Task: estimate the RPBE on r2SCAN geometries result for the arsenic recoil atom in ordered In0.5Ga0.5As (CuAu-ordered zinc blende lattice, site with 2 Ga and 2 In neighbours, 144-atom simulation cell at 0 K, 9.95 eV recoil launched about 3° from [1-11] and 5° from the nearest bond direction, its line passing 0.2 Å from the Ga atom 2.5 Å in front, single trajectory) (remark: not checked against measurements).
Answer: trajectory's peak potential energy above that of the defect-free crystal 6.89 eV